Computed values

| Compound | Space group | Case | Functional | Remark | Result |
|---|---|---|---|---|---|
| monoclinic Mn2Fe2PdPt | P2/m, no. 10 | - | MACE-MPA-0 (machine-learned potential) | not the ground state; without LO-TO splitting | top optical phonon 231 cm⁻¹ |
| rhombohedral B3Al2As4Sb | R3m, no. 160 | - | hybrid DFT (HSE06) | - | bulk modulus 98 GPa |
| MoNi3 | R-3m | - | DFT (r2SCAN) | - | density 9.400 g/cm³; mean distance to the nearest neighbour 2.503 Å; lattice constant a 2.587 Å; lattice constant c 24.87 Å; mean distance from the Ni site to its 12 nearest neighbours 2.558 Å |
| tetragonal Mn2As | P4/nmm, no. 129 | in the unit cell of Mn2Sb | MS-B86bl | - | net moment 2.6 μB per atom |
| zinc-blende CdTe | F-43m | +1.6% uniaxial strain along [110] | bond-order (force field) | - | energy relative to the unstrained cell 1.163 meV/atom; uniaxial stress, positive in tension 0.682 GPa |
| WBiO4 | Pnc2 | - | HSE12s | - | density of states within about 0.4 eV of the Fermi level 0.223 states/eV per atom |
| rhombohedral In3GaPAs3 | R3m, no. 160 | - | DFT-PBEsol | - | bulk modulus 60 GPa |
| rhombohedral ScCuO2 | - | uniaxial strain ∥ [0001]: -3.6% | rigid-ion Morse (force field) | - | energy relative to the unstrained cell 25.93 meV/atom; uniaxial stress, positive in tension -18.17 GPa |
| tetragonal CaCuPtSi2 | I-4m2, no. 119 | +2.4% (001) biaxial strain, out-of-plane dimension fixed | HSEsol | - | density of states within about 0.2 eV of the Fermi level 0.343 states/eV per atom; energy relative to the unstrained cell 14.17 meV/atom; mean in-plane stress, positive in tension 5.542 GPa |
| tetragonal ZnRhIn2 | P4/mmm, no. 123 | - | DFT-PBEsol | - | energy of formation -0.1 eV per atom |
| cubic BaSnF6 | Fm-3m, no. 225 | (001)-plane biaxial strain: -0.8% | DFT (r2SCAN) | - | lowest optical phonon at the zone centre (negative if imaginary) -41.14 cm⁻¹; mean electronic relative permittivity 1.800; long-wavelength refractive index (mean over directions) 1.341; birefringence (extraordinary less ordinary index) -0.002 |
| rhombohedral Mg2Pb3 | R-3m, no. 166 | - | HISS | doubtful | density of states within about 0.2 eV of the Fermi level 0.374 states/eV per atom |